compound & space group & case & theory & remark & ΔE_sub [eV] \\
\hline
Mg2TaPt3 & P4/mmm & point defect Zn_Mg, sublattice concentration 1/8 & rev-vdW-DF2 & doubtful: it includes the strain energy of another functional's geometry & 0.35 \\
ScAlGe & P4/nmm & point defect Ta_Sc, sublattice concentration 1/8 & PET-OMAD-S (machine-learned potential) & - & 1.06 \\
TiNbZnSn & Pmmm & point defect Sb_Sn, sublattice concentration 1/8 & PBEsol & - & 0.16 \\
CuAl2-type Ta2Ni & I4/mcm & point defect Pd_Ni, sublattice concentration 1/8 & PBEsol & - & 0.45 \\